DFT results

compound & space group & theory & remark & ΔHf [eV/atom] \\
\hline
Ba2TiSnO6 & P4/mmm, tetragonal & DFT-PBE & - & -2.63 \\
BiSbTe3 & C2/m & MACE-MPA-0 (machine-learned potential) & doubtful: it includes the strain energy of another functional's geometry & -0.20 \\